* an O vacancy with added 2 F near the interface of amorphous HfO2 on monolayer WS2, 1.1 Å into the amorphous HfO2 from interface 1: HISS (remark: one site in one model; shallow levels aren't counted) energetically favored charge state across the whole bandgap of monolayer (ML) WS₂ 0.00 e